Calculated properties

compound, symmetry, system, method, average volume per atom [Å³ per atom]
3R-MoSSe, -, at 3 gigapascals, PBE+D3(BJ), 17
Mg2YCSb, "P4/mmm, tetragonal", -, r2SCAN, 20